First-principles data

Q: What does hybrid DFT (HSE06) give for kyanite (Al2SiO5) (P-1)?
A: The computed maximum bandgap in the neighbourhood of the Fermi energy is 7.721 eV and the computed energy gap between occupied and unoccupied states is 7.721 eV.
Experiment gives it a band gap of 9.4 eV (kyanite, 300 K, normal-incidence specular reflectance).

Q: What does r²SCAN+SOC give for a (10-10) slab of rhombohedral Mg2Au4CuSn (R-3m) (5.3 Å thin film)?
A: The work function is 4.58 eV.